{"compound": "Ga5AlP6", "space_group": "C222", "system": "-1.2% biaxial strain in the (001) plane", "method": "GFN1-xTB (tight binding)", "energy relative to the unstrained cell [meV/atom]": 2.172, "mean in-plane stress, positive in tension [GPa]": -1.329}
{"compound": "SnSiO4", "space_group": "F-43m", "method": "LDA", "computed band gap [eV]": 3.22}
{"compound": "rhombohedral NaLiTa2O6", "space_group": "No. 146", "system": "-1.5% uniaxial deformation along [11-20]", "method": "PET-OMAD-S (machine-learned potential)", "volume [Å³ per atom]": 11.2}
{"compound": "monoclinic FePtGe2", "space_group": "No. 4", "system": "+2.4% isotropic strain within the (001) plane", "method": "WC", "largest spin moment on one atom [μB]": 1.606}
{"compound": "BiFeO3", "space_group": "R3m", "system": "at 12 GPa", "method": "r²SCAN", "density of states within about 0.2 eV of the Fermi level [states/eV per atom]": 0.411, "spin polarisation near the Fermi level [%]": -53.30}
{"compound": "rhombohedral Sc2AlBiO6", "space_group": "No. 146", "system": "R3-type order, 25% pairs of dissimilar atoms", "method": "PBEsol", "energy relative to the R3 order with 100% unlike pairs [meV/atom]": -35.88}
{"compound": "rhombohedral TiCuAl2", "space_group": "No. 160", "method": "PBE", "remark": "doubtful", "mean Fermi velocity [10⁵ m/s]": 3.116}
{"compound": "trigonal Cd2AsCl", "space_group": "No. 156", "system": "+2% uniaxial deformation along [0001]", "method": "MACE-MPA-0 (machine-learned potential)", "remark": "doubtful: it relaxed to a cell whose proportions differ from the given one's by over 8%", "volume [Å³ per atom]": 32.3}
{"compound": "MoSSe", "system": "nanosheet", "method": "SCAN", "remark": "doubtful", "electron affinity [eV]": 4.06}
{"compound": "rock-salt titanium mononitride", "space_group": "No. 225", "system": "+2% isotropic strain within the (001) plane", "method": "LDA", "density of states within about 0.2 eV of the Fermi level [states/eV per atom]": 0.410, "mean Fermi velocity [10⁵ m/s]": 7.205, "energy relative to the unstrained cell [meV/atom]": 15.82, "mean in-plane stress, positive in tension [GPa]": 13.30}
{"compound": "monoclinic InCu7O4", "space_group": "No. 10", "system": "+1.5% uniaxial deformation along [001]", "method": "PBE", "energy relative to the unstrained cell [meV/atom]": 0.358, "uniaxial stress, positive in tension [GPa]": 0.620}
{"compound": "rhombohedral Pb4SnS4Te", "space_group": "No. 160", "method": "PBEsol", "volume [Å³ per atom]": 26.7}